Simulation summary

According to HISS, H interstitial near the o-Hf0.5Zr0.5O2(100)/a-SiO2 interface (site in a-SiO2 at 0.9 Å from interface no. 1, bound to 1 O in the +1 state and to 1 Si in the -1 state) (remark: one site in one model; shallow levels aren't counted) has a most stable charge state for E_F at the valence band maximum of orthorhombic Hf0.5Zr0.5O2 of 1 e and an equilibrium defect charge state for E_F at the orthorhombic Hf0.5Zr0.5O2 CBM of -1 e.